Formula & Symmetry & Case & Theory & Remark & Result \\
\hline
Heusler ScNi$_{2}$Ga & - & - & HSE06 hybrid DFT & - & density of states within about 0.2 eV of the Fermi level 0.435 states/eV per atom; mean Fermi velocity 6.630 10⁵ m/s \\
Sc3GaN & Pm-3m & - & r2SCAN meta-GGA & - & density of states within about 0.4 eV of the Fermi level 0.424 states/eV per atom \\
As1 Mg2 Ni3 & P6$_{3}$/mmc, no. 194 & (10$\bar{1}$0) surface plane, 8.6 Å thick & HSEsol & - & work function 3.91 eV \\
Al1 Ba1 F6 Li1 & P312, no. 149 & (11$\bar{2}$0) surface plane, 10.3 Å thick & vdW-DF-C09 & doubtful: it includes the strain energy of another functional's geometry & surface energy 0.76 J/m2 \\